Calculated properties

formula  symmetry  system  theory  remark  result
Nb₄W₃Al  Pmmm, No. 47  -  HSE06  -  computed bandgap 0.00 eV
Sc2IrCu  Fm-3m  +2.4% biaxial strain in the (110) plane, other dimensions held  HSE06  without LO-TO splitting  ω_max(Γ) 261 cm⁻¹
IrPtGe  F-43m  -  r2SCAN  -  theoretical density 15.89 g/cm^3; avg. NN distance rNN 2.499 angstrom; unit cell dimension a 5.772 angstrom; ⟨dNN⟩ (Ir site, 4-fold coordination) 2.499 angstrom
pyrite-type ZnSe₂  Pa3̄, No. 205  -  r2SCAN  -  E_f -0.43 eV/atom
SrAl2S4  I422  on the lattice of BaAl2S4  HSE06  -  computed direct band gap 4.857 eV
Rh₄Sb₃AsSe₄  R3, No. 146  -  r2SCAN  -  E_f -0.63 eV/atom
SrCa4O5  C2/m  -1.6% biaxial strain in the (001) plane  PBEsol+D3(BJ)  -  computed bandgap 3.37 eV
ordered Mg₀.₂Cd₀.₄Zn₀.₄S  R3m, No. 160  -  r2SCAN0  -  computed direct band gap 3.695 eV
Ba₂FeAuN  P4/mmm, No. 123  -  SevenNet-0 (machine-learned potential)  -  elastic constant C44 6.63 GPa; Poisson's ratio from the Hill-averaged bulk and shear moduli 0.318; longitudinal sound velocity vl (polycrystalline) 2.642 km/s; transverse wave speed cT in a polycrystalline solid 1.365 km/s; θD from the mean sound velocity 155.4 K
Ag₂CdGeS₂Se₂  Fmm2, No. 42  -  r2SCAN  -  theoretical density 5.242 g/cm^3; avg. NN distance rNN 2.392 angstrom; unit cell dimension a 8.023 angstrom; unit cell dimension b 8.249 angstrom; cell length c 11.93 angstrom; ⟨dNN⟩ (Ge site, 4-fold coordination) 2.311 angstrom
RaSr₂Se₃  P3̄m1, No. 164  -  PBEsol  -  volume 32.5 A^3/atom
Ta₂ZrV₂N₅  P3m1, No. 156  -  r2SCAN  -  phonon-limited in-plane resistivity ρab at 300 K 23.07 μΩ·cm; phonon-limited resistivity along the c axis at 300 K 200.2 μΩ·cm; electron-phonon coupling parameter 0.314; electronic mean free path at T = 300 K 13.68 nm